Calculated properties

Y4Ir2Au in #166 / DFT (r2SCAN) / volume: 23.3 Å³ per atom
double half-Heusler Ti2FeNiSb2 in #122 / DFT (r2SCAN) / volume: 16.9 Å³ per atom
RaEuCl4 in #123 / r2SCAN+rVV10 / volume: 31.0 Å³ per atom
Y6Ir5Cu in Immm / DFT (r2SCAN) / volume: 20.0 Å³ per atom
FeNi5Pd2 in #139 / DFT (r2SCAN) / volume: 11.9 Å³ per atom
MnIn2Cr2S6 in C2/m / DFT (r2SCAN) / volume: 19.5 Å³ per atom
C18H20CdN6O8 in #2 / r2SCAN+rVV10 / volume: 8.8 Å³ per atom
Sn3Sb in #21 / r2SCAN+rVV10 / volume: 27.6 Å³ per atom
NdMnAsO in #129 / DFT (r2SCAN) / volume: 18.5 Å³ per atom
La6CO5 in C2/m / DFT (r2SCAN) / volume: 17.7 Å³ per atom
P2S3 in P21/c / r2SCAN+rVV10 / volume: 22.6 Å³ per atom
CsAg3SeS in P3m1 / r2SCAN+rVV10 / volume: 30.1 Å³ per atom